Simulation summary

## Ga<sub>4</sub>Al<sub>3</sub>P<sub>7</sub> (R3m, No. 160)
PET-OMAD-S (machine-learned potential) results
shear modulus (Hill average): 43.91 GPa
Young's modulus (Hill average): 111.4 GPa
elastic constant C11: 147.8 GPa
elastic constant C12: 50.86 GPa
elastic constant C13: 42.00 GPa
elastic constant C33: 157.4 GPa

## ordered PbZr<sub>0.5</sub>Ti<sub>0.5</sub>O<sub>3</sub> (P4mm, No. 99), Nb-for-Zr substitution, substitution level 1/4
PBEsol results
lattice constant a: 3.999 Å
lattice constant c: 8.294 Å
mean distance from the doped site to its 5 nearest neighbours: 1.945 Å
change in volume per atom: -1.153 %

## SrTe, (110) surface slab, thickness ≈ 9 Å, Zn substituted for the outermost Sr
PBE results
electron affinity: 5.47 eV

## ordered ZrSe<sub>0.75</sub>S<sub>1.25</sub> (P1, No. 1)
PET-MAD-S 1.6 (machine-learned potential) results
volume: 22.2 Å³/atom

## CrReO<sub>4</sub> (P-43m, No. 215)
r2SCAN results
formation energy: -1.54 eV/atom

## (010)-oriented VW<sub>2</sub>Ge<sub>2</sub>Si<sub>4</sub> surface (Fmmm, No. 69), 12.0 Å thick layer
PBE results
calculated band gap: 0.00 eV

## Zr3CN2 (Immm), (001) surface, 14.6 Å film
PBE results
remark: doubtful: it includes the strain energy of another functional's geometry
surface energy: 2.38 J/m2

## (010)-oriented ordered Ga<sub>0.25</sub>Al<sub>0.75</sub>As surface (Cm, No. 8), 8.0 Å thick layer
HSE06@PBE results
calculated band gap: 2.28 eV
experiment: bulk Ga0.25Al0.75As (alloy, F-43m): band gap 2.0 eV (300 K, indirect, Schottky barrier photoresponse)